First-principles data

compound & system & method & remark & atoms-in-molecules (AIM) charge on Hf in the ground state [e] & Bader charge of Hf with the core hole (hole charge included) [e] \\
\hline
OH-terminated m-HfO$_2$($\bar{1}$11) (terminal OH: 2.3 nm⁻², bridging OH: 2.3 nm⁻²) & surface Hf atom (bonded to 6 O, and to Ru of the adsorbate; 1.6 Å below the adsorbate-free surface's top heavy atom) beside the adsorbed product of the step O-H* + Ru(EtCp)(dmpd) → O-Ru(EtCp)* + Hdmpd (dmpd = 2,4-dimethylpentadienyl), adsorbed at a surface density of 0.76 × 10¹⁴ per cm² & r2SCAN on r2SCAN+rVV10 geometries & the product may have lower forms & 2.56 & 2.62 \\